Calculations on polar orthorhombic (Pca21) Hf0.75Zr0.25O2 with Ge on 6.25% of the cation sites (fully relaxed at zero stress, one Hf23Zr7Ge2O64 special quasirandom structure, uniform switching path that exchanges the polar and spacer layers) with r²SCAN (remark: not checked against measurements) yield a ΔE(reversed − initial), same dopant site occupancy of -1.6 meV per formula unit and a Psp (half the switching charge along c) of 41.7 μC/cm².

Calculations on the band of the O-H stretch of weakly hydrogen-bonded OH bonded to Si (the lower in wavenumber of 2 such; one mode per cell) at the reacting site after the step O-MoOCl3* + H → O-MoOCl2* + HCl (earlier: MoOCl4 binds at O-H and loses Cl as HCl) on SiO2(101) (α-cristobalite, 4.9 single silanols/nm²) (A_cell = 1.6 nm²) with GGA-PBEsol (remark: the product may have lower forms) yield an average interatomic distance in the bonds that stretch of 0.984 Å.

With HSE, we obtain for a Ta–Ga defect pair (Ta_{Sn}–Ga_{Sn}) in rutile SnO2 (global-minimum configuration found for each charge state) (remark: the supercell may bias an open shell's anisotropy; not checked against measurements) a (+1/0) charge transition level above the VBM at -1.5% hydrostatic volume change of 0.314 eV, a (+1/0) charge transition level above the VBM at +1.5% hydrostatic volume change of 0.366 eV, a thermodynamic transition level ε(+1/0) relative to the valence band maximum under -2% biaxial strain in the (001) plane of 0.312 eV, a thermodynamic transition level ε(+1/0) relative to the valence band maximum under +2% biaxial strain in the (001) plane of 0.377 eV, a CTL (+1/0) referenced to the valence band edge at -1% strain, uniaxial loading along [100] of 0.340 eV and a CTL (+1/0) referenced to the valence band edge at +1% strain, uniaxial loading along [100] of 0.346 eV.

With HSE06 ΔSCF on r2SCAN+rVV10 geometries, we obtain for a C atom (in C6H16NSi; bonded to H, N and 2 C; C-N 1.51 Å, C-C 1.52 to 1.53 Å) of reacted SiH3(NiPr2) (split into C6H16NSi (on Ga and O) and H (on Ga)) on bare (010) β-Ga2O3 (surface coverage 0.73 nm⁻²) (remark: not checked against measurements; the surface is metastable, as it has a lower form; other products may be lower) a core-level C 1s binding-energy shift (relative to C bonded to H, N and 2 C in gaseous SiH3(NiPr2)) of 0.01 eV.

Calculations on TiF4 adsorbed on Al-terminated γ-TiAl(110) precovered with 8.8 CH3 per nm² (lateral cell area: 1.37 nm²) with r2SCAN+rVV10//rev-vdW-DF2 (remark: the same calculation in rev-vdW-DF2 missed its lab check on clean surfaces; the surface itself rearranges; the layer rearranges into a higher form than its reference, and a lower one may exist; the layer has a lower arrangement that the search missed; the search may have missed a lower arrangement of the layer; may include a further rebuilding of the surface; the layer is metastable; the slab's lower magnetic state isn't used) yield an Ead (negative = bound) of -2.44 eV and a ΔE_ads relative to the clean surface (positive = weaker adsorption) of 0.46 eV.

Calculations on the antimony recoil atom in GaSb in No. 216 (PKA coordinated by 4 Ga, 144-atom supercell, 0 K, recoil direction [0.17 -1 0.01], 48° from the direction to a bonded neighbor, impact parameter 1.8 Å with the Ga atom 4.8 Å ahead) with r2SCAN molecular dynamics (remark: not checked against measurements) yield a minimum recoil energy to leave any persistent lattice defect of 15.0 eV.

With r²SCAN, we obtain for an O atom (bonded to 1 In, 1 Ga and 2 Zn; 3.79 Å from the defect) at interstitial H (charge -1; as a hydroxyl; nearest metals In at 2.4 Å, In at 2.6 Å, Zn at 2.6 Å, Zn at 2.8 Å and Ga at 2.9 Å) in a-InGaZnO4 (cooling rate 270 K/ps) (remark: not checked against measurements; a learned potential made the glass; it may ionize in a larger cell; metals trap two of the electrons, and in HSE06 such forms are almost never as stable as charge +1; includes a lasting rearrangement of the glass; without the cell's charged background, about 0.2 eV higher per unit of positive charge; with the core hole its sign may differ) an initial-state O 1s core-level binding energy shift relative to the O average in the defect-free film of 0.26 eV and an initial-state ΔBE(O 1s) vs. the same atom without the defect of -0.57 eV.

With LAK on r2SCAN geometries, we obtain for an O atom (bonded to 1 Ga and 3 Zn at 1.87 to 2.06 Å) in amorphous ternary oxide containing gallium and zinc in a mole ratio of 1 to 5 (defect-free quenched configuration #5) (remark: such values missed their lab check; a learned potential made the glass) an oxygen-17 quadrupolar coupling C_Q of 3.32 MHz.

With r²SCAN, we obtain for a C–As defect pair (C_{As}–As_{B}) in cubic BAs in No. 216 (in the q = -1 charge state) (remark: such values missed their lab check; one k-point can split like atoms by about 0.3 eV) an As 3d initial-state CLS (binding-energy scale, perfect-crystal reference) of one atom at a distance of 1.1 Å from the defect centre of -0.24 eV, an As 3d initial-state CLS (binding-energy scale, perfect-crystal reference) of one atom at a distance of 3.1 Å from the defect centre of -0.02 eV, an average change in arsenic 3d binding energy from its perfect-crystal value for 2 atoms 3.2 Å from the defect center (initial-state approximation) of -0.39 eV, an average change in arsenic 3d binding energy from its perfect-crystal value for 3 atoms 3.3 Å from the defect center (initial-state approximation) of -0.40 eV, an average change in arsenic 3d binding energy from its perfect-crystal value for 2 atoms 3.4 Å from the defect center (initial-state approximation) of -0.40 eV and an As 3d BE(defective) − BE(pristine), initial state only, 2-atom mean for the lower-valued of 2 kinds of site at 3.9 Å from the defect centre of -0.54 eV.

Calculations on an In atom (bonded to 4 O; to 5 O without the defect; 3.03 Å from the defect) at interstitial H (charge -1; as a hydroxyl; nearest metals In at 2.8 Å, In at 2.8 Å, In at 3.0 Å, In at 3.0 Å and In at 3.2 Å) in amorphous ternary oxide containing indium and gallium in a mole ratio of 2 to 1 with r²SCAN (remark: such values missed their lab check, which had only other elements; a learned potential made the glass; metals trap two of the electrons, and in HSE06 such forms are almost never as stable as charge +1; includes a lasting rearrangement of the glass) yield a ¹¹⁵In nuclear quadrupole coupling constant (C_Q) of 247 MHz and an asymmetry parameter of the nuclear quadrupole interaction of 0.67.

Calculations on an O atom (bonded to 2 In and 2 Zn; 3.63 Å from the defect) at interstitial H (charge -1; as a hydroxyl; nearest metals In at 2.4 Å, In at 2.5 Å, In at 2.6 Å, Zn at 2.6 Å and In at 2.9 Å) in amorphous ternary oxide containing indium and zinc in a mole ratio of 2 to 1 with r²SCAN (remark: such values missed their lab check; a learned potential made the glass; the structure isn't a minimum in HSE06; it may ionize in a larger cell; metals trap two of the electrons, and in HSE06 such forms are almost never as stable as charge +1; includes a lasting rearrangement of the glass) yield an oxygen-17 quadrupolar coupling C_Q of -2.10 MHz and an asymmetry parameter of the nuclear quadrupole interaction of 0.52.

Calculations on a single Pd adatom on the uncovered wurtzite ZnO(10-10) surface (no chemical reaction with the support) with rev-vdW-DF2 (remark: the same calculation in r2SCAN+rVV10 missed its lab check) yield a binding energy relative to the free atom (positive = bound) of 1.96 eV.

Calculations on the gas-phase reaction of RhF6 with CH3CH(CH3)OH to form Rh(CH3CH(CH3)O)F5 by proton transfer and HF elimination with transition-state theory with Eckart tunneling on PW6B95-D3(BJ)//ωB97X-D3(BJ) (remark: the same calculation in ωB97M-V missed its lab check on rates; in ωB97M-V at 300 °C it's limited by collisions, so only an upper bound; needs a change of spin, so may be far slower; overstated, as the saddle lies below the reactants) yield a log₁₀ k∞(100 °C) on the quartet PES (k∞ in cm³ molecule⁻¹ s⁻¹) of -9.5, a log₁₀ k∞(200 °C) on the quartet PES (k∞ in cm³ molecule⁻¹ s⁻¹) of -9.5, a log₁₀ k∞(300 °C) on the quartet PES (k∞ in cm³ molecule⁻¹ s⁻¹) of -9.5 and a log₁₀ k∞(400 °C) on the quartet PES (k∞ in cm³ molecule⁻¹ s⁻¹) of -9.8.

With rev-vdW-DF2, we obtain for the reaction CH3CH* + O* → CH3C* + OH* on Rh(100) (remark: this method missed its lab check) an activation barrier from reactants adsorbed at infinite separation of 0.64 eV.

With ωB97X-D3(BJ), we obtain for a ligand-exchange intermediate for Rh(CH2CHCH2)3(g) + Zn(C2H5)2(g) → Rh(CH2CHCH2)2(C2H5)(g) + Zn(CH2CHCH2)(C2H5)(g) (off-path singlet with both the original and the newly formed bonds) a r(Rh–C) of the scissile bond of 2.12 Å, a Mayer bond order of the reaction's scissile Rh–C bond of 1.51, a r(Zn–C) of the scissile bond of 2.32 Å, a Mayer bond order of the reaction's scissile Zn–C bond of 0.28, a Rh–C distance (bond formed in the reaction) of 2.20 Å and a Rh–C Mayer BO (bond made in the reaction) of 0.65.

Calculations on the elementary step Si2H6* → 2 SiH3* on a NiSi(111) slab exposing both Ni and Si and precovered with 2.6 PF3/nm² (lateral cell area: 1.16 nm²) with rev-vdW-DF2 (remark: the surface itself rearranges; the layer rearranges into a higher form than its reference, and a lower one may exist) yield a Si–Si distance at the transition state (breaking bond) of 2.65 Å, an imaginary frequency of the transition state (magnitude, rigid slab) of 162 cm⁻¹, a net QTAIM charge on the adsorbate in the transition state of 0.13 e and a ZPVE correction to the forward barrier height of -0.07 eV.